Within ωB97M-V/C-PCM//B3LYP-D4, the aqueous oxidation of the Si-C bond of Si(OSiH3)(OH)2-CH3 (a cluster model of a low-k organosilicate) by H2SO5 (3 further explicit waters, etchant at 1 mol/L, its parts already together, multistep oxidation) (remark: this method missed its lab check) is found to have a Gibbs free energy of the reactant complex relative to the separated reactants at 25 °C of 10.3 kJ mol⁻¹, a G_rel of the Si–O bond-forming, H-transfer transition state TS1 (25 °C, zero at separated reactants) of 75.4 kJ mol⁻¹, a Gibbs energy of the addition intermediate at 25 °C measured from the isolated reactants of 78.2 kJ mol⁻¹ and a ΔG of the product complex vs. separated reactants (25 °C) of -333.3 kJ mol⁻¹.
An O atom (bonded to 1 In and 3 Zn at 1.97 to 2.29 Å) in amorphous ternary oxide containing indium and zinc in a mole ratio of 5 to 1 (defect-free, quenched sample 6) was studied in HSE06 on r2SCAN geometries (remark: such values missed their lab check; a learned potential made the glass), where its oxygen-17 quadrupolar coupling C_Q equals -1.08 MHz.
Within rev-vdW-DF2//r2SCAN+rVV10, the etch step (*Ge)2GeH2 + H(g) → (*Ge)GeH3 + *Ge• (H• breaking the Ge-Ge back bond; once the site has reacted with 1 H2) on Ge(111), with one H on each top Ge atom (1.25 nm² cell) (remark: not checked against measurements; includes the relief of any strain from the step before) is found to have an E_rxn (product minus isolated reactants) of -1.48 eV.
A nitrogen–copper defect pair (N_{O}–Cu_{i}) in sapphire (Al2O3) (charge +2, spin 1, about C1 symmetry, nucleus: Al with 5 O at 1.81 to 2.03 Å, 1 N at 1.95 Å and 1 Cu at 2.26 Å, 2.26 Å from the atom with the most spin) was studied in HSE06 hybrid DFT (remark: the isotropic part lacks core polarization), where its ²⁷Al principal hyperfine constant Aii (smallest in magnitude) equals -5.06 MHz, its intermediate-magnitude principal value of the ²⁷Al hyperfine tensor equals -7.70 MHz and its largest-magnitude principal component of A(²⁷Al) equals -7.83 MHz.
Mg,Mo:HfO2, orthorhombic Pbcn, 6.25% Mg + 6.25% Mo on cation sites (stress-free, one quasi-random Hf28Mg2Mo2O64 cell) was studied in HSE06 on r2SCAN+rVV10 geometries (remark: not checked against measurements), where its calculated band gap Eg (counting any defect levels) equals 3.46 eV.
Zn on Ga's site next to a vacancy of As in zinc-blende GaAs [F-43m] (charge -1, spin 1/2, about Cs symmetry, nucleus: Zn with 3 As at 2.39 to 2.40 Å, part of the defect, 4.12 Å from the atom with the most spin) was studied in HSE06 hybrid DFT (remark: this charge is never the stable one), where its quadrupole coupling constant of ⁶⁷Zn equals 53.4 MHz, its quadrupole asymmetry parameter equals 0.03, its Voronoi atomic spin population ρ equals 0.005 electrons and its d contribution to the site's PAW-sphere spin magnetisation equals 0.001 electrons.
Within HISS, Ga on Si's site near the interface of SiO2 on the polar faces of Al0.25Ga0.75N (2.3 Å into the amorphous SiO2 from interface 1, the metal face, (0001), of Al0.25Ga0.75N against SiO2, at a site bonded to 4 O) (remark: one site in one model; a metastable level in HSE06; includes a wider rearrangement of the stack; involves a charge at which the stack's own anions bond to each other; not converged with the cell's size; the same calculation in HSE06 missed its lab check) is found to have a +1/0 CTL relative to the Al0.25Ga0.75N VBM of 0.91 eV.
Within r2SCAN on r2SCAN+rVV10 geometries, a surface Si atom (bonded to 3 N, and to N of the adsorbate; 0.3 Å below the adsorbate-free surface's top heavy atom; one of 3 alike) beside intact adsorbed W(NtBu)2(NMe2)2 on bare β-Si3N4(0001) (coverage 0.67 per nm²) (remark: the surface is metastable, as it has a lower form; partly dissociated, with a bond stretched by over 18%) is found to have a Bader charge on Si in the ground state of 3.05 e, a Bader charge on Si in the core-hole state, including the charge of the hole of 2.97 e and a CLS_max − CLS_min for Si 2p3/2 over like atoms (initial state) of 0.29 eV.
A free-standing 1.05 nm thick (10-11) film of Re [P63/mmc] (10 atomic layers, both faces Re-terminated and cut 0.35 Å above the next layer, 300 K, current along [1-210]) was studied in PBEsol on rescaled r2SCAN geometries (remark: not checked against measurements), where its ballistic conductance per unit width equals 15.0 G₀/nm, its Sharvin conductance per unit area equals 1.11 ×10¹⁵ S/m², its per-area ballistic conductance ratio (G/A)/(G/A)_bulk equals 0.961 and its σ/σ_bulk (same constant τ) equals 0.759.
Within PBEsol + Kubo-Greenwood, randomly placed Mo atoms on Si sites in MoSi2 [I4/mmm] (12.2 per 100 lattice sites, or 18% of the Si sites, begun with parallel moments, atoms at rest, averaged over directions) (remark: the true value may be far higher, owing to localization; the host has few or slow carriers, so it may be off severalfold; run without spin, though such a defect may be magnetic; a cell changed shape, which a film might not allow; relaxed without spin) is found to have a spin-up residual resistivity (spin parallel to the initial moments) of 630 μΩ cm and a spin-down residual resistivity (spin antiparallel to the initial moments) of 630 μΩ cm.
the breaking of the Si-O bond in a cluster model of SiO2, Si(OH)2F-OSiH3, on reaction with HF2⁻ in the aqueous phase (no further explicit waters, etchant at 1 mol/L, associative path) was studied in DLPNO-CCSD(T)/CBS//B3LYP-D4 plus ωB97M-V/SMD solvation (remark: this method missed its lab check; the change with temperature is unreliable; with so few waters the barrier may be far off), where its base-10 logarithm of the per-bond Eyring rate in s⁻¹ at 80 °C and an etchant concentration of 1 mol L⁻¹ equals 7.3.
Ag substituting for Ni at the Σ3 (111)[1-10] symmetric tilt grain boundary in CsCl-type NiAl (one solute atom per 0.57 nm²) was studied in DFT (PBEsol) (remark: not checked against measurements; the fracture surfaces are metastable), where its Rice-Wang strengthening energy per solute atom (positive = strengthening, negative = embrittling), solute in its most stable site on either fracture surface equals -1.33 eV.
Within RPBE on rescaled r2SCAN geometries, phosphorus at an interstitial site (P_{i}) in TiSi2 [Fddd] (another low site, P takes a site of Si and pushes that atom out, P next to 5 Ti and 6 Si, host Si displaced off the lattice sites, 0.00 Å from the nearest ideal Si site) (remark: not checked against measurements; the lowest interstitial has a host atom off its site, which may take a high barrier to reach) is found to have an energy relative to the most stable r2SCAN site (P with 5 Ti and 9 Si neighbors, host Si displaced off the lattice sites) excluding zero-point energy of 0.00 eV.
Zn(C2H5)2* on Mo(110) at an acac precoverage of 2.3 nm⁻² (1.75 nm² cell, acac: acetylacetonate) was studied in rev-vdW-DF2 (remark: this method missed its lab check on clean surfaces; it may split as it lands; an adsorbed state may be short-lived; the layer has a lower arrangement that the search missed; the clean surface's cell may differ in width), where its ΔE_ads relative to the clean surface (positive = weaker adsorption) equals 0.52 eV.
Within RPBE, Al migration along the Σ9 (221)[1-10] symmetrical tilt grain boundary in fcc Cu (remark: the same calculation in r2SCAN missed its lab check) is found to have an Ea along [1-10], with any defect formation energy included of 0.84 eV, an Ea along [11-4], with any defect formation energy included of 0.84 eV, an activation energy in the easiest direction minus the bulk value of -0.79 eV and a lowest grain-boundary diffusion activation energy relative to bulk, including the segregation energy of -0.80 eV.
Within RPBE//rev-vdW-DF2, the cleavage of CH3C(O)CHC(CH2)O* into CH3CCHC(CH2)O* and O* on the Al/Cu-terminated (101) surface of θ-phase CuAl2 is found to have an ETS − EIS, with the adsorbed reactant as initial state of 1.00 eV.
Within rev-vdW-DF2, I in place of one Sc atom 4.8 Å below the Sc-terminated ScSi(010) surface (axes c < a < b) (remark: run without spin, though it may be magnetic; metastable, as a structure with a displaced host atom lies lower) is found to have a height of the iodine atom over the uppermost atoms of the pristine surface of -4.03 Å, an I displacement from the ideal lattice site of 0.80 Å, a minimum I–Si interatomic distance of 2.61 Å, a minimum I–Sc interatomic distance of 3.01 Å, a Bader effective charge of I of -0.64 e and a maximum host-atom displacement Δr_max of 0.66 Å.
TS1 for Si–N bond cleavage in Si(OH)3–NH2 (silicon nitride cluster model) by HF2⁻ in water (4 further explicit waters, etchant at 1 mol/L, associative path; at this point: Si-F forms) was studied in B3LYP-D4/C-PCM, where its Si-N bond distance (bond to the leaving group) equals 1.879 Å, its magnitude of the imaginary frequency ν‡ equals 126 cm⁻¹, its silicon–fluorine separation along the forming bond equals 2.413 Å and its angle of the bond being formed to the leaving-group bond equals 176 degrees.
Within PBE0-D3(BJ) on r2SCAN+rVV10 geometries, the reaction Hf-O + HBr → Hf-Br + H-O of one molecule with one Hf-O bond in a-Hf2Si2O5N2 (at one 2.24 Å bond picked for a low product, with the attacked Hf bonded to 6 O, and the leaving O to 1 Si and 2 Hf at angles of 98° and 142° to the bond) (remark: a learned potential made the glass) is found to have a calculated Γ-point band gap of the cell before the molecule is introduced of 4.85 eV.
A phosphorus atom occupying a sulfur lattice site (P_{S}) in zinc-blende ZnS [F-43m] (charge -1, Td symmetry) was studied in PBEsol at r2SCAN's lattice, where its average distance between the defect P and its 4 neighbouring Zn atoms in a supercell of 64 lattice sites sampled at a single k-point equals 2.267 Å.
Within DD-PBE0 on HSE06 geometries, a lead atom occupying a zirconium lattice site (Pb_{Zr}) in m-ZrO2 (charge +1, spin 1/2, about C1 symmetry, nucleus: O with 3 Zr at 2.12 to 2.17 Å and 1 O at 2.31 Å, 2.31 Å from the atom with the most spin) is found to have a ¹⁷O isotropic hyperfine coupling constant of -50.8 MHz, a ¹⁷O anisotropic hfi parameter (A∥ − a)/2 of -62.8 MHz, a ¹⁷O quadrupole coupling constant of -6.40 MHz and a Voronoi atomic spin population ρ of 0.394 electrons.
Within r2SCAN-D4/SMD//B3LYP-D4, the aqueous cleavage of the Si-Si bond of SiH2F-SiH3 (a cluster model of silicon) by NH2O⁻ (3 further explicit waters, etchant at 1 mol/L, associative path) (remark: this method missed its lab check; no saddle was found, so a constrained structure stands in for it) is found to have a ΔG‡(TS1) vs. separated reactants (Si–O formation, 25 °C) of 28.4 kJ mol⁻¹.
The reaction O(surface) + 2 HCl(g) → 2 Cl(surface) + H2O(g) on initially clean rutile GeO2(110) with 0.9 O atoms per nm² each replaced by 2 Cl atoms (1.07 nm² cell) was studied in HSE06//r2SCAN+rVV10 (remark: not checked against measurements; sensitive to the slab's thickness), where its mean ΔE_rxn from zero up to this coverage equals -0.93 eV.
A Ga atom (bonded to 5 O; 3.67 Å from the defect) at an O vacancy holding one H (charge +1; as H on metal; the missing O was bonded to 3 Ga; nearest metals Ga at 1.6 Å, Ga at 1.9 Å, Ga at 2.3 Å, Ga at 3.2 Å and Ga at 3.6 Å) in amorphous ternary oxide containing gallium and zinc in a mole ratio of 5 to 1 was studied in r2SCAN meta-GGA (remark: such values missed their lab check; a learned potential made the glass; includes a lasting rearrangement of the glass), where its ⁷¹Ga quadrupole coupling constant (C_Q) equals 13.8 MHz and its η (EFG) equals 0.40.